Na3CuO2 (Ibam, #72) / DFT-PBEsol / lattice constant a 5.281 Å / lattice constant b 10.45 Å / lattice constant c 5.915 Å / density 3.346 g/cm³ / mean distance to the nearest neighbour 2.100 Å / shortest distance from Cu to its first shell of neighbours 1.870 Å
AlB2-type ZrB2, -1.2% equibiaxial strain in (0001) / DFT-PBE / lattice constant a 3.130 Å / lattice constant c 3.559 Å / density 6.205 g/cm³ / mean distance to the nearest neighbour 2.050 Å / shortest distance from B to its first shell of neighbours 1.807 Å / longest distance from B to its first shell of neighbours 1.807 Å; vs lab value: unstrained ZrB2 (AlB2 type, P6/mmm): density = 6.09 g/cm³ (X-ray density); unstrained ZrB2 (C32, P6/mmm): a = 3.169, c = 3.532 Å
Re3Co5 (Pmm2), -1.2% biaxial strain in the (010) plane / DFT-PBEsol / lattice constant a 2.578 Å / lattice constant b 4.167 Å / lattice constant c 8.804 Å / density 14.98 g/cm³ / mean distance to the nearest neighbour 2.465 Å / shortest distance from Re to its first shell of neighbours 2.489 Å
Ba2PbSnO6 (P4/mmm, #123) / DFT-PBEsol / lattice constant a 5.959 Å / lattice constant c 4.213 Å / density 7.732 g/cm³ / mean distance to the nearest neighbour 2.255 Å / shortest distance from Sn to its first shell of neighbours 2.055 Å / longest distance from Sn to its first shell of neighbours 2.107 Å
HfZr2TiO8 (Cm), +2.25% uniaxial strain along [100] / DFT-PBE / lattice constant a 11.45 Å / lattice constant b 3.949 Å / lattice constant c 7.879 Å / density 5.381 g/cm³ / mean distance to the nearest neighbour 2.017 Å / shortest distance from O to its first shell of neighbours 1.925 Å
FeCo4 (C2/m) / DFT-PBEsol / lattice constant a 8.141 Å / lattice constant b 2.467 Å / lattice constant c 6.031 Å / density 9.171 g/cm³ / mean distance to the nearest neighbour 2.432 Å / β of the conventional cell 119.3 °
Ta2O5 (Pmmn, #59), -0.5% equibiaxial strain in (001) / DFT-PBE / lattice constant a 3.850 Å / lattice constant b 13.06 Å / lattice constant c 3.917 Å / density 7.451 g/cm³ / mean distance to the nearest neighbour 1.911 Å / shortest distance from Ta to its first shell of neighbours 1.870 Å; vs lab value: unstrained Ta2O5 (rhombic): density = 8.2 g/cm³
Ba2TiVS6 (P-3m1, #164), +0.75% equibiaxial strain in (11-20) / DFT (LDA) / lattice constant a 6.603 Å / lattice constant c 5.548 Å / density 4.513 g/cm³ / mean distance to the nearest neighbour 2.534 Å / shortest distance from Ti to its first shell of neighbours 2.390 Å / longest distance from Ti to its first shell of neighbours 2.395 Å